## orthorhombic Ge2LuRh [Cmcm], non-spin-polarized
r2SCAN+rVV10 results
volume: 18.3 Å³ per atom

## orthorhombic In3ZnZr2(130) [Cmmm]
DFT-r2SCAN results
work function: 4.31 eV